Calculated properties

Sr$_2$ZnCd$_3$Ga$_2$Si$_2$ (C2, #5) was studied in PET-OMat-S (machine-learned potential), where its shear modulus (Hill average) equals 31.55 GPa, its Young's modulus (Hill average) equals 78.00 GPa, its Poisson's ratio (Hill average) equals 0.236, its longitudinal speed of sound in a polycrystal equals 4.011 km/s, its transverse speed of sound in a polycrystal equals 2.358 km/s and its elastic Debye temperature equals 275.1 K.

Rb$_2$SrPb$_2$Se$_4$ (C2/m, #12) was studied in SevenNet-l3i5 (machine-learned potential), where its shear modulus (Hill average) equals 4.83 GPa, its Young's modulus (Hill average) equals 13.14 GPa, its Poisson's ratio (Hill average) equals 0.359, its longitudinal speed of sound in a polycrystal equals 2.117 km/s, its transverse speed of sound in a polycrystal equals 0.993 km/s and its elastic Debye temperature equals 99.67 K.

Mg$_3$IrAu$_2$ (P4/mmm, #123) was studied in PET-OMAD-S (machine-learned potential), where its shear modulus (Hill average) equals 41.22 GPa, its Young's modulus (Hill average) equals 108.9 GPa, its elastic constant C11 equals 142.5 GPa, its elastic constant C12 equals 79.02 GPa, its elastic constant C13 equals 90.58 GPa and its elastic constant C33 equals 111.2 GPa.

Within PET-MAD-S 1.6 (machine-learned potential), LaZrCu$_2$Ga$_2$ (P$\bar{6}$m2, #187) is found to have a shear modulus (Hill average) of 40.25 GPa, a Young's modulus (Hill average) of 104.2 GPa, an elastic constant C11 of 161.0 GPa, an elastic constant C12 of 60.85 GPa, an elastic constant C13 of 52.22 GPa and an elastic constant C33 of 117.1 GPa.